Simulation summary

Au2GaTe3 [Cc], (110) surface by learned potential, on a structure that it relaxed and DFT didn't => adsorption energy of OH by a learned potential, on a structure that it relaxed and DFT didn't 0.57 eV